Task: estimate the EAM (force field) result for Pt3Au2Cu in P-3m1 (-0.5% uniaxial strain parallel to [1-100]).
Answer: strain energy 0.160 meV per atom and uniaxial normal stress (compression negative) -0.684 GPa

Task: estimate the DFT-PBEsol result for Rb2CdF2I2 in I4/mmm.
Answer: volume 28 Å3/atom